formula  space group  case  method  remark  result
hexagonal Ga₂TeSe  P6₃mc, #186  two-dimensional structure, 3-layer stack  HLE16  -  mean electron mass 0.22 m_e
Sb2TeSe2  C2/m  -  r2SCAN+D3(BJ)  -  elastic Debye temperature 195.6 K
tetragonal Hf-Zr-In compound HfZr₆In  P4/mmm, #123  neutral interstitial Hf (Hfᵢ), 32-atom simulation cell, with respect to the elemental phases  HSE06 hybrid DFT  doubtful: it includes the strain energy of another functional's geometry  defect formation energy 3.64 eV
CaCo4P2  P42/mnm  Y substituting for Ca, 1 in 4  TM  -  density of states within about 0.4 eV of the Fermi level 0.929 states/eV per atom
AcFBrI  -  Cl incorporated on the F sublattice (ClF) in a sheet, 1 in every 9 substituted  r2SCAN+rVV10  -  ionization energy 7.15 eV
LaSi  P21/m  -  HSE03  -  density of states within about 0.4 eV of the Fermi level 0.682 states/eV per atom
double perovskite La₂NiTiO₆  -  -  DFT (PBEsol)  -  volume 11.8 Å³/atom
rhombohedral CuSn₂SeS₃  R-3m, #166  neutral Sn antisite on the S site (SnS), 28-atom simulation cell, with respect to the elemental phases  HSE06 hybrid DFT  doubtful: it includes the strain energy of another functional's geometry  defect formation energy 1.13 eV